Computed values

| Crystal | Space group | experiment | Functional | Result |
|---|---|---|---|---|
| CrMoO₃ | R-3 | - | r2SCAN+U | shear modulus G 90 GPa; E-modulus 236 GPa |
| orthorhombic CsMgH₃ | - | - | r2SCAN+rVV10 | theoretical VBM–CBM gap 3.52 eV |
| Ca₅Mg₄N₆ | P2₁/c | - | r2SCAN | theoretical VBM–CBM gap 2.44 eV |
| CsLaIr₄Ge₂Si₂ | P4mm | - | r2SCAN | formation energy per atom -0.61 eV/atom |
| Pr₅Ga₃ | Cm | - | r2SCAN | ρ_calc 6.52 g/cm3; energy relative to competing phases 26 meV per atom; density of states at the Fermi energy 0.71 per eV per atom |
| (110)-oriented lithium tungstate surface | Fd-3m | - | r2SCAN | specific surface energy 0.61 J m-2 |
| (10-12)-oriented Ta₂Co₃Al surface | P6₃/mmc | - | r2SCAN | specific surface energy 2.80 J m-2 |
| barium aluminate | P6₃/mcm | BaAl2O4 (P63): density 3.99 g/cm³ | r2SCAN | ρ_calc 4.18 g/cm3; energy relative to competing phases 10 meV per atom; crystal binding energy relative to isolated atoms 6.26 eV/atom |